At the CCSD(T)//ωB97X-D3(BJ) level, dissociative electron attachment to gas-phase Mo(SiH3)F5 yielding F⁻ and Mo(SiH3)F4 (remark: not checked against measurements; some of this molecule's thresholds have a large triples correction) shows a thermochemical threshold energy at 0 K of 0.17 eV. According to r2SCAN+rVV10//rev-vdW-DF2, the surface step Co(CO)3(NO)(ads) → Co(CO)2(NO)(ads) + CO(ads) on Al/Co-terminated CoAl(110) with a preadsorbed CH3CH(CH2)CH3 coverage of 2.2 nm⁻² (slab area 0.91 × 10⁻¹⁴ cm² per cell) (remark: the same calculation in rev-vdW-DF2 missed its lab check on clean surfaces' barriers; any barrier to entering the layer is left out; the saddle is mainly another motion than the bond's breaking; the slab's lower magnetic state isn't used) has an energy of the transition state relative to the gas-phase reactant of -3.34 eV.